{"formula": "amorphous HfO2 with 6.7 OH per nm²", "case": "reaction [C4H9S]* + HfCpCl3 → Cl* + [C4H9S]Hf(C5H5)Cl2 (HfCpCl3 = trichloro(cyclopentadienyl)hafnium) at a full inhibitor layer of butanethiol (bound by BuSH + OH* → C4H9S* + H2O; 3.3 per nm²), less one molecule per cell,, 1.19 nm² cell, gas at 10 Pa", "xc": "transition-state theory on rev-vdW-DF2//r2SCAN+rVV10", "remark": "not checked against measurements; an unconfirmed saddle; one patch of a glass that a learned potential made; with estimated vibrations", "log10(r_net / s⁻¹) per site at 150 °C, competing reactions neglected": -4.1, "log10(r_net / s⁻¹) per site at 250 °C, competing reactions neglected": -2.7, "log10(r_net / s⁻¹) per site at 350 °C, competing reactions neglected": -2.7}
{"formula": "amorphous SiO2 film surface with an areal OH density of 4.1/nm²", "case": "reaction Mo(CO)6 → Mo(CO)5* + CO at a full inhibitor layer of (dimethylamino)dimethyl(octyl)silane (bound by SiMe2(nOct)(NMe2) + H* → SiC10H23* + C2H7N; 2.8 per nm²), 1.45 nm² supercell, gas pressure 10 Pa", "xc": "transition-state theory on ωB97M-V//r2SCAN+rVV10", "remark": "not checked against measurements; a higher saddle may lie on the way; an unconfirmed saddle; one patch of a glass that a learned potential made; the separated products may be too high; the slab has a lower form; with estimated vibrations", "log10(r_net / s⁻¹) per site at 150 °C, competing reactions neglected": -22.3, "log10(r_net / s⁻¹) per site at 250 °C, competing reactions neglected": -18.2, "log10(r_net / s⁻¹) per site at 350 °C, competing reactions neglected": -15.3}
{"formula": "TiN(111), with a full layer of O in the places of the next N, and H on one O in three, carrying the product of O-H* + RuCpEt(CO)2 → O-RuEt(CO)2* + CpH", "case": "reaction RuEt(CO)2* + H2 → RuH(CO)2* + C2H6, 0.93 nm² supercell, gas pressure 10 Pa", "xc": "transition-state theory on r2SCAN+rVV10", "remark": "not checked against measurements; a higher saddle may lie on the way; the precursor's own reaction is doubtful", "log10(r_net / s⁻¹) per site at 150 °C, competing reactions neglected": -11.5, "log10(r_net / s⁻¹) per site at 250 °C, competing reactions neglected": -8.8, "log10(r_net / s⁻¹) per site at 350 °C, competing reactions neglected": -7.0, "log10(r_net / s⁻¹) per site at 450 °C, competing reactions neglected": -5.6}
{"formula": "Si(100)-(2×1), with one H on each dimer atom, carrying the product of Mo(PhEt)2 → Mo(PhEt)* + PhEt (with further changes of bonds)", "case": "reaction MoH2(PhEt)* + H2 → MoH2(H2)* + PhEt, 1.18 nm² supercell, gas pressure 10 Pa", "xc": "transition-state theory on optB88-vdW//r2SCAN+rVV10", "remark": "not checked against measurements; a lower path may exist; a structure isn't fully relaxed; the adsorbed product is no minimum; the precursor's own reaction is doubtful; the products lie above the transition state", "log10(r_net / s⁻¹) per site at 150 °C, competing reactions neglected": -25.0, "log10(r_net / s⁻¹) per site at 250 °C, competing reactions neglected": -18.6, "log10(r_net / s⁻¹) per site at 350 °C, competing reactions neglected": -14.2, "log10(r_net / s⁻¹) per site at 450 °C, competing reactions neglected": -11.1}
{"formula": "clean Cu(111)", "case": "reaction [C6H6N]* + HfCp(OMe)3 → OMe* + [C6H6N]Hf(C5H5)(OMe)2 (HfCp(OMe)3 = (cyclopentadienyl)trimethoxohafnium) at a full inhibitor layer of aniline (bound by aniline → C6H6N* + ½ H2; 5.4 per nm²), 1.48 nm² supercell, gas pressure 10 Pa", "xc": "transition-state theory on rev-vdW-DF2//r2SCAN+rVV10", "remark": "not checked against measurements; a surface atom is drawn up, over an unknown barrier; no saddle was found; the products lie above the transition state; with estimated vibrations", "log10(r_net / s⁻¹) per site at 150 °C, competing reactions neglected": -17.1, "log10(r_net / s⁻¹) per site at 250 °C, competing reactions neglected": -13.2, "log10(r_net / s⁻¹) per site at 350 °C, competing reactions neglected": -10.5}
{"formula": "clean W(110)", "case": "reaction Hf(NMe2)4 → C8H23HfN4* + H* (by C-H scission; Hf(NMe2)4 = tetrakis(dimethylamido)hafnium) at a full inhibitor layer of (dimethylamino)dimethyl(octyl)silane (bound by SiMe2(nOct)(NMe2) → SiC11H26N* + CH3*; 1.3 per nm²), less one molecule per cell,, 1.48 nm² supercell, gas pressure 10 Pa", "xc": "transition-state theory on optB88-vdW//r2SCAN+rVV10", "remark": "not checked against measurements; with estimated vibrations", "log10(r_net / s⁻¹) per site at 150 °C, competing reactions neglected": 2.7, "log10(r_net / s⁻¹) per site at 250 °C, competing reactions neglected": 1.0, "log10(r_net / s⁻¹) per site at 350 °C, competing reactions neglected": -0.2}
{"formula": "bare Mo(110)", "case": "reaction C4H10N* + H2 → BuNH2 + H* at a full inhibitor layer of butylamine (bound by BuNH2 → C4H10N* + ½ H2; 5.9 per nm²), 1.54 nm² cell, gas at 10 Pa", "xc": "transition-state theory on rev-vdW-DF2//r2SCAN+rVV10", "remark": "r2SCAN+rVV10 missed its lab check on layers' densities and losses; a barrierless path may exist; a higher saddle may lie on the way; the loss may only thin the layer", "log10(r_net / s⁻¹) per site at 150 °C, competing reactions neglected": -6.6, "log10(r_net / s⁻¹) per site at 250 °C, competing reactions neglected": -2.0, "log10(r_net / s⁻¹) per site at 350 °C, competing reactions neglected": 0.0, "log10(r_net / s⁻¹) per site at 450 °C, competing reactions neglected": 0.5}
{"formula": "amorphous MoO3 with 4.1 OH per nm² (a model of molybdenum's native oxide)", "case": "reaction [C6H6N]* + Ru(EtCp)2 → EtCp* + [C6H6N]Ru(EtCp) (Ru(EtCp)2 = bis(ethylcyclopentadienyl)ruthenium) at a full inhibitor layer of aniline (bound by aniline + OH* → C6H6N* + H2O; 2.7 per nm²), 1.46 nm² cell, gas at 10 Pa", "xc": "transition-state theory on rev-vdW-DF2//r2SCAN+rVV10", "remark": "not checked against measurements; a structure isn't fully relaxed; from a constrained structure, not a true saddle; one patch of a glass that a learned potential made; the product can fall back, so it assumes a further step that takes 1 s; with estimated vibrations", "log10(r_net / s⁻¹) per site at 150 °C, competing reactions neglected": -26.6, "log10(r_net / s⁻¹) per site at 250 °C, competing reactions neglected": -21.2, "log10(r_net / s⁻¹) per site at 350 °C, competing reactions neglected": -17.3}
{"formula": "hydroxylated hexagonal La2O3(0001), with 10.0 OH per nm²", "case": "reaction O-H* + HfCl4 → O-HfCl3* + HCl at a full inhibitor layer of aniline (bound by aniline + OH* → C6H6N* + H2O; 3.3 per nm²), 1.20 nm² cell, gas at 10 Pa", "xc": "transition-state theory on rev-vdW-DF2//r2SCAN+rVV10", "remark": "not checked against measurements; from a constrained structure, not a true saddle; the slab has a lower form; the surface has many forms, and lower ones may exist; with estimated vibrations", "log10(r_net / s⁻¹) per site at 150 °C, competing reactions neglected": -9.5, "log10(r_net / s⁻¹) per site at 250 °C, competing reactions neglected": -7.7, "log10(r_net / s⁻¹) per site at 350 °C, competing reactions neglected": -6.5}
{"formula": "amorphous Ta2O5 film surface with an areal OH density of 4.7/nm²", "case": "reaction [C4H9O3P]H* + MoCl5 → [C4H9O3P]MoCl4* + HCl at a full inhibitor layer of butylphosphonic acid (bound by BuPO3H2 + OH* → PC4H10O3* + H2O; 4.7 per nm²), 1.27 nm² supercell, gas pressure 10 Pa", "xc": "transition-state theory on optB88-vdW//r2SCAN+rVV10", "remark": "not checked against measurements; an unconfirmed saddle; one patch of a glass that a learned potential made; the slab has a lower form; with estimated vibrations", "log10(r_net / s⁻¹) per site at 550 °C, competing reactions neglected": -10.4}
{"formula": "clean Ru(0001)", "case": "reaction [C4H9S]* + AlH3(NMe3) → H* + [C4H9S]AlH2(NMe3) (AlH3(NMe3) = trihydrido(trimethylamine)aluminium) at a full inhibitor layer of butanethiol (bound by BuSH → C4H9S* + ½ H2; 5.7 per nm²), 1.57 nm² supercell, gas pressure 10 Pa", "xc": "transition-state theory on r2SCAN+rVV10", "remark": "not checked against measurements; from a constrained structure, not a true saddle; other bonds change too; the top may be a constrained point on the way into the layer; with estimated vibrations", "log10(r_net / s⁻¹) per site at 150 °C, competing reactions neglected": -24.7, "log10(r_net / s⁻¹) per site at 250 °C, competing reactions neglected": -20.0, "log10(r_net / s⁻¹) per site at 350 °C, competing reactions neglected": -16.8}
{"formula": "amorphous Si3N4 with 4.3 NH2 and 4.3 NH per nm², carrying the product of RuCpEt(CO)2 → RuC9H10O2* (with new covalent bonds)", "case": "reaction Ru(C5H5)Et(CO)2* + H2 → RuHEt(CO)2* + CpH, 1.16 nm² cell, gas at 10 Pa", "xc": "transition-state theory on ωB97M-V//r2SCAN+rVV10", "remark": "not checked against measurements; its edge-sharing tetrahedra may be unusually reactive; one patch of a glass that a learned potential made; the reference surface relaxed to a lower form; the slab has a lower form", "log10(r_net / s⁻¹) per site at 150 °C, competing reactions neglected": -21.5, "log10(r_net / s⁻¹) per site at 250 °C, competing reactions neglected": -16.8, "log10(r_net / s⁻¹) per site at 350 °C, competing reactions neglected": -13.6, "log10(r_net / s⁻¹) per site at 450 °C, competing reactions neglected": -11.2}
{"formula": "amorphous Al2O3 with 7.2 OH per nm², carrying the product of O-H* + Ru(C6H6)(chd) → O-Ru(C6H6)(chd·H)*", "case": "reaction Ru(C6H6)(chd·H)* + H2 → Ru(chd·H)(H2)* + C6H6 (with the co-reactant's H-H bond parted), 1.11 nm² cell, gas at 10 Pa", "xc": "transition-state theory on r2SCAN+rVV10", "remark": "not checked against measurements; a higher saddle may lie on the way; a lower path may exist; one patch of a glass that a learned potential made; the slab has a lower form; with estimated vibrations", "log10(r_net / s⁻¹) per site at 150 °C, competing reactions neglected": -6.9, "log10(r_net / s⁻¹) per site at 250 °C, competing reactions neglected": -4.9, "log10(r_net / s⁻¹) per site at 350 °C, competing reactions neglected": -3.5, "log10(r_net / s⁻¹) per site at 450 °C, competing reactions neglected": -2.4}